First-principles data

crystal, case, functional, remark, result
α-cristobalite SiO2(101) with 4.9 single Si-OH groups per nm², "reaction O-V(NMe2)3* → O-VH(NMe2)2* + MeN=CH2 (β-hydride elimination; following O-H* + V(NMe2)4 → O-V(NMe2)3* + HNMe2; the grafted V is bonded to one O of the surface), 1.63 nm² supercell", r²SCAN+rVV10, the reference surface isn't in its lowest form, "zero-point vibrational correction to E_a, from the start of the path -0.12 eV"
"Si(100)-(2×1), with one H on each dimer atom", "etch step (*Si)2(*SiH)SiH + HCl(g) → (*Si)(*SiH)SiHCl + *SiH (HCl breaking the Si-Si back bond; doped with P; P in place of a subsurface Si, two bonds from the site), 1.18 nm² cell", r²SCAN+rVV10, "a state is metallic, and so sensitive to the k-mesh; other bonds change too", ZPE(TS) − ZPE(adsorbed reactant) -0.07 eV; change in zero-point energy from the separated reactants to the transition state -0.04 eV
β-Si3N4(0001) with 6.0 NH2 and 6.0 NH per nm², "etch step (*N)2(*NH)Si(NH2) + HF(g) + H2O(g) → (*N)(*NH)SiF(NH2) + *NH + H2O(g) (HF breaking the Si-N back bond (to *N), with H2O as the proton's relay), 1.50 nm² cell", r²SCAN+rVV10, -, "zero-point vibrational energy correction to the barrier from the adsorbed state 0.05 eV; zero-point vibrational energy correction to the TS energy, with separated reactants as the zero of energy 0.23 eV; ZPVE correction to the pre-reaction co-adsorption energy of both molecules 0.18 eV; ZPE correction to the reaction energy (separated reactants → separated products) 0.16 eV"
otherwise H-terminated Ge(110), "reaction Ga(C2H5)3(g) → Ga(C2H5)2* + C2H5* (dissociative adsorption) at two bonded surface atoms (bare Ge and bare Ge), 1.36 nm² supercell", r²SCAN+rVV10, -, "zero-point correction to E_a from the adsorbed state -0.03 eV; ZPE correction to the apparent activation barrier, measured from the separated reactants -0.03 eV; ΔZPE_ads before reaction 0.00 eV; ΔZPE of reaction (separated reactants → product) 0.03 eV"